{"formula": "C₂H₅(a) → CH₃CH(a) + H(a) on CoAl(110)-Al/Co", "xc": "rev-vdW-DF2", "C-H distance in the transition state (breaking bond) [Å]": 1.65, "magnitude of the transition state's imaginary frequency (rigid slab) [cm-1]": 685, "net Bader charge on the adsorbate in the transition state [e]": -0.63, "zero-point correction to the forward barrier [eV]": -0.10}
{"formula": "clean m-ZrO₂(-111)", "case": "Cl atom (bonded to Hf) of intact adsorbed HfCl4, coverage 0.75 per nm²", "xc": "r2SCAN ΔSCF on r2SCAN+rVV10 geometries", "remark": "its lab check passed, but had no case like this; partly dissociated, with a bond stretched by over 18%", "core-level Cl 2p3/2 binding energy (from the vacuum level of the adsorbate-free surface, calibrated to one measured line) [eV]": 203.60}
{"formula": "BN", "sg": "F-43m", "case": "V_B–V_N, charge +1, spin 1/2, about Cs symmetry, nucleus: B with 4 N at 1.47 to 1.60 Å, 3.06 Å from the atom with the most spin, mean of 2 alike", "xc": "HSE06", "quadrupole coupling eQVzz/h of ¹¹B [MHz]": -1.37, "field-gradient asymmetry η": 0.56, "net spin on the atom (in its Voronoi cell) [electrons]": -0.003, "net s spin on the atom (in its PAW sphere) [electrons]": -0.001, "net p spin on the atom (in its PAW sphere) [electrons]": -0.002}
{"formula": "H absorbed interstitially just beneath the Al₃Sc(111) surface with Al/Sc termination", "case": "the most weakly bound atom of an adsorbed layer of 10.3 H atoms/nm² (9 per cell), with the others left on the surface, most stable site up to 2.15 Å deep", "xc": "RPBE on rescaled rev-vdW-DF2 geometries", "remark": "the same calculation in rev-vdW-DF2 missed its lab check on pure metals", "energy relative to H on the surface [eV]": 0.18}
{"formula": "reaction Ru(chd)(CO)* → Ru(chd)* + CO* on Ru(10-11)", "case": "chd: 1,3-cyclohexadiene", "xc": "r2SCAN+rVV10//rev-vdW-DF2", "remark": "this method puts whole depositions too far uphill", "reaction energy (each species adsorbed separately) [eV]": 0.23}
{"formula": "adsorbate-free W (110) facet", "case": "Cl atom (bonded to Hf) of intact adsorbed HfCl4, coverage 0.88 per nm²", "xc": "r2SCAN on r2SCAN+rVV10 geometries", "remark": "a charge-transfer final state, so the main line may lie higher", "Bader charge of Cl (with the core hole, counting its charge) [e]": 0.03, "adsorbate's gain of Bader electrons with the core hole (which overstates the charge transfer)": 0.69}
{"formula": "fluorinated bixbyite In2O3(111), with 10.1 F per nm²", "xc": "r2SCAN+rVV10", "remark": "one of several forms of this termination; a thin slab's edges, which may be those of its other face", "conduction band minimum relative to the vacuum level [eV]": -6.11}
{"formula": "[CH3][N]1[SiH]2[N]([CH3])[C]12[CH3] adsorbed on Co(0001)", "xc": "optB88-vdW//rev-vdW-DF2", "remark": "the same calculation in rev-vdW-DF2 missed its lab check; some starts fell apart, so it may be short-lived", "adsorption energy (negative if bound) [eV]": -3.33, "formation energy (against CH4(g), NH3(g), SiH4(g) and H2(g)) [eV]": 1.98}
{"formula": "diamond-cubic Ge", "sg": "Fd-3m", "case": "N on Ge's site next to Si on Ge's site, net spin 0 μB at charge +1 and 1 μB at charge 0", "xc": "HSE06", "remark": "such values missed their lab check", "relaxation energy (charge +1, from the geometry of charge 0) [eV]": 0.35, "Huang Rhys factor (charge +1, from the geometry of charge 0)": 18, "effective phonon energy (charge +1, along the +1/0 configuration coordinate) [meV]": 20, "relaxation energy (charge 0, from the geometry of charge +1) [eV]": 0.20, "Huang Rhys factor (charge 0, from the geometry of charge +1)": 16, "effective phonon energy (charge 0, along the +1/0 configuration coordinate) [meV]": 12}
{"formula": "vertical stack of monolayer GaS (top) and polar monolayer CuInP₂S₆ (bottom)", "case": "√3×√3 on 1×1 cells, rotated by 30°, the polar layer strained to fit, the polar layer's dipole away from GaS, which lies on its side without the Cu", "xc": "optB86b-vdW", "remark": "not checked against measurements", "valence band maximum relative to the vacuum above [eV]": -6.328, "conduction band minimum relative to the vacuum above [eV]": -5.023}
{"formula": "interstitial C at the coincidence interface of tetragonal MoSi2(110) with Ti(0001)", "case": "one solute atom per 0.71 nm², matched at 4:9 surface cells, rotated by 0.1°, Ti strained by 2.8% and 2.5%", "xc": "PBEsol", "remark": "the same calculation in r2SCAN missed its lab check; an idealized interface, with no sites tried inside the Ti; the conductor would break within itself first", "Rice-Wang change in the work of separation per solute atom (negative if embrittling) (solute on the MoSi2 fracture surface) [eV]": 1.34}
{"formula": "monoclinic P21/c polymorph of ZrO₂ doped with aluminum (6.25% of metal sites, each cation plane normal to the polar phase's b axis filled before the adjacent one is started) and compensated by oxygen vacancies (1.56% of oxygen sites)", "case": "stress-free, Zr30Al2O63 cell", "xc": "r2SCAN+rVV10", "remark": "not checked against measurements", "shortest edge of the pseudocubic cell [Å]": 5.124, "middle edge of the pseudocubic cell [Å]": 5.178, "longest edge of the pseudocubic cell [Å]": 5.324}
{"formula": "β-ZrF4(100) with one added ZrF4 unit", "case": "ligand transfer F* + SiCl4 → Cl* + SiFCl3, which hands Cl to the added Zr atom (originally bonded to 6 F), 1.54 nm² cell", "xc": "r2SCAN+rVV10", "Cl-Zr distance at the transition state (a bond that the reaction forms) [Å]": 2.55, "Si-F distance at the transition state (a bond that the reaction forms) [Å]": 1.78, "Si-Cl distance at the transition state (a bond that the reaction breaks) [Å]": 2.37, "F-Zr distance at the transition state (a bond that the reaction breaks) [Å]": 2.16, "lower bound on the transition state's imaginary frequency [cm-1]": 68}
{"formula": "gas-phase reaction CuCl(vtms) → CuCl + SiMe3(vinyl)", "case": "vtms: vinyltrimethylsilane", "xc": "a collision-limit estimate on r2SCAN-D4//PBE0-D3(BJ)", "remark": "not checked against measurements", "log10 of an upper bound on the high-pressure rate constant in s⁻¹ (200 °C)": -5.6, "log10 of an upper bound on the high-pressure rate constant in s⁻¹ (300 °C)": -1.5, "log10 of an upper bound on the high-pressure rate constant in s⁻¹ (400 °C)": 1.4}
{"formula": "an extra H atom in amorphous Ta2N", "case": "in one cell, at the most stable site, with nearby atoms Ta 1.98, Ta 2.00, Ta 2.00 Å away, without zero-point energy", "xc": "PBEsol on rescaled r2SCAN geometries", "remark": "not checked against measurements; a learned potential made the glass", "solution energy at the most stable site (per atom, from H2 gas) [eV]": -0.80}
{"formula": "CH₂CNH(a) → CH₂CN(a) + H(a) on NiSi(111)-Ni/Si", "xc": "RPBE//rev-vdW-DF2", "remark": "the surface itself rearranges", "activation barrier from the adsorbed reactant [eV]": 1.61, "energy of the transition state relative to the gas-phase reactant [eV]": -0.14}
{"formula": "gas-phase dissociative electron attachment e⁻ + Hf(CF3)(OMe)3 → Hf(CF3)(OMe)2⁻ + OCH3", "xc": "PBE0-D3(BJ)//ωB97X-D3(BJ)", "remark": "not checked against measurements", "thermochemical threshold energy at 0 K [eV]": 4.57}
{"formula": "dissociative attachment process e + TaCl₅(OH₂) → Cl⁻ + TaCl₄(OH₂) in the gas phase", "xc": "PBE0-D3(BJ)//ωB97X-D3(BJ)", "remark": "not checked against measurements", "thermochemical threshold energy at 0 K [eV]": 0.15}
{"formula": "bare (110) face of molybdenum", "case": "reaction [C6H5N]H* + GaCl3 → [C6H5N]GaCl2* + HCl at a full inhibitor layer of aniline (bound by aniline → C6H6N* + ½ H2; 2.6 per nm²), 1.54 nm² cell", "xc": "r2SCAN+rVV10", "remark": "not checked against measurements; from a constrained structure, not a true saddle; the true top may be higher", "transition-state energy (relative to the separated reactants) [eV]": 0.50, "activation barrier (from the adsorbed state) [eV]": 2.06}
{"formula": "Pt", "sg": "Fm-3m", "case": "Pb_Pt at the (111) CTB", "xc": "r²SCAN", "remark": "not checked against measurements", "segregation energy (on the site nearest the fault plane, negative if bound) [eV]": -0.117}
{"formula": "wurtzite Al0.75Sc0.25N with La on 4.17% of the cation sites", "case": "stress-free, one quasi-random Al34Sc12La2N48 cell", "xc": "HSE06", "remark": "not checked against measurements", "lattice constant a [Å]": 3.254, "lattice constant c [Å]": 5.058}
{"formula": "gaseous SnF4(NMe3)⁻", "case": "doublet, anion of: tetrafluoro(trimethylamine)tin", "xc": "ωB97X-D3(BJ)", "highest Hirshfeld spin population on one F atom": 0.12, "Hirshfeld spin population on the trimethylamine ligand": 0.1}
{"formula": "isolated Y atom on suspended pristine graphene", "xc": "RPBE on r2SCAN+rVV10 geometries", "remark": "the same calculation in r2SCAN+rVV10 missed its lab check", "binding energy (at its deepest site, against the free atom, positive if bound) [eV]": 0.95, "energy relative to the free atom (at the transition state for passing through) [eV]": 6.97}
{"formula": "NH₂/NH-terminated amorphous Si₃N₄ (4.3 NH₂/nm², 4.3 NH/nm²)", "case": "tetrakis(tert-butoxo)hafnium adsorbed on a full inhibitor layer of butanal (bound by butanal → C4H8O*; 0.9 per nm²), 1.16 nm² cell", "xc": "transition-state theory on r2SCAN+rVV10", "remark": "not checked against measurements; crowded by its periodic images; one patch of a glass that a learned potential made; the slab has a lower form; with estimated vibrations", "Arrhenius activation energy of molecular desorption (250 °C) [eV]": 1.31, "log10 of the prefactor of molecular desorption in s⁻¹ (250 °C)": 20.8, "log10 of the rate constant of molecular desorption in s⁻¹ (150 °C)": 5.2, "log10 of the rate constant of molecular desorption in s⁻¹ (250 °C)": 8.2, "log10 of the rate constant of molecular desorption in s⁻¹ (350 °C)": 10.2}